DFT results

At the PBEsol level, TiGeSi2O8 (space group P3m1) (at the lattice parameters of ZrGeSi2O8) shows a direction-averaged hole mass mh (harmonic mean) of 1.906 m_e.
At the PBE level, ordered Ba0.5Sr0.5TiO3 (space group R3m) (-0.8% (0001) biaxial strain) (remark: doubtful) shows a direction-averaged hole mass mh (harmonic mean) of 1.623 m_e.
According to PBE, Sc2GaN3 (space group P-3m1) has a direction-averaged hole mass mh (harmonic mean) of 0.705 m_e.
According to PBEsol+D3, CsPb2Br5 (space group I4/mcm) has a direction-averaged hole mass mh (harmonic mean) of 1.248 m_e.
At the SCAN level, Ge7Si5 (space group P3m1) (remark: doubtful: the gap is so narrow that the bands may be inverted) shows a direction-averaged hole mass mh (harmonic mean) of 0.112 m_e.
At the PBEsol level, AlB3N2P2 (space group R3m) (at 9 GPa) shows a direction-averaged hole mass mh (harmonic mean) of 0.394 m_e.
According to revPBE, Pb3ZrHfSnO9 (space group Pm) (+1% uniaxial strain along [100]) has a direction-averaged hole mass mh (harmonic mean) of 0.798 m_e.
At the r2SCAN level, moganite (SiO2) (space group C2/c) (+1% uniaxial strain along [001]) (remark: doubtful) shows a direction-averaged hole mass mh (harmonic mean) of 3.066 m_e.
At the r2SCAN level, LiNbO3-type MgSiO3 shows a direction-averaged hole mass mh (harmonic mean) of 1.797 m_e.
According to GFN1-xTB (tight binding), ordered Ge0.3125Si0.6875 (space group Pm) ((001)-plane biaxial strain: +1%, cell clamped out of plane) has a direction-averaged hole mass mh (harmonic mean) of 0.240 m_e, a ΔE vs. the undeformed cell of 2.683 meV atom⁻¹ and a mean biaxial stress (tension positive) of 1.838 GPa.
At the PBE level, CaFCl (space group P4/nmm) (+0.75% biaxial strain in the (001) plane) (remark: doubtful) shows a direction-averaged hole mass mh (harmonic mean) of 1.609 m_e.
According to r2SCAN, tetragonal ZrOS (space group P4/nmm) (+1.5% biaxial strain in the (001) plane) has a direction-averaged hole mass mh (harmonic mean) of 0.485 m_e.
According to r2SCAN, ordered InGa0.5Al0.5O3 (space group R3) has a direction-averaged hole mass mh (harmonic mean) of 1.956 m_e.
At the PBE+D3(BJ) level, InAlS3 (space group P63/mmc) shows a direction-averaged hole mass mh (harmonic mean) of 0.712 m_e, a G_VRH of 32.64 GPa, a Young's modulus E in the Hill approximation of 86.68 GPa, an elastic stiffness constant C11 of 118.5 GPa and an elastic stiffness constant C12 of 82.32 GPa.
At the PBEsol level, TiSiO4 (space group Cmmm) shows a direction-averaged hole mass mh (harmonic mean) of 1.773 m_e, a G_VRH of 149.6 GPa and a Young's modulus E in the Hill approximation of 375.9 GPa.
According to r2SCAN, CaHfMoO6 (space group P312) has a direction-averaged hole mass mh (harmonic mean) of 4.694 m_e.